Simulation summary

pristine Cu(111), surface Cu atom (bonded to 9 Cu, and to 2 C of the adsorbate; 0.1 Å above the adsorbate-free surface's top heavy atom) beside the adsorbed product of the step RuCp2 → Ru(C5H5)* + C5H5*, 1.14 nm⁻² coverage by r2SCAN+rVV10 (remark: the product may have lower forms) → shortest Cu–Cu bond 2.50 Å, longest Cu–Cu bond length 2.62 Å, minimum substrate–adsorbate bond length d(Cu–C) 2.30 Å, distance from Cu to its farthest bonded C neighbour in the adsorbate 2.36 Å